First-principles data

Task: estimate the r²SCAN result for ordered Hf₀.₅Ti₀.₅O₂ in I4₁/amd, tetragonal.
Answer: volume 12.1 Å³/atom

Task: estimate the GGA-PBE result for (H3O)Cl in R3m.
Answer: calculated minimum direct energy gap 5.53 eV